DFT results

Crystal	System	Method	Remark	min. d(O–Ti), adsorbate O to surface Ti [angstrom]
MeSO3H adsorbed on TiN(111), with a full layer of O in the places of the next N	coverage 1.08 per nm², intact	vdW-DF2	an idealized termination; at best metastable, as a reacted form is lower in r2SCAN+rVV10; a bond of the surface opens	2.05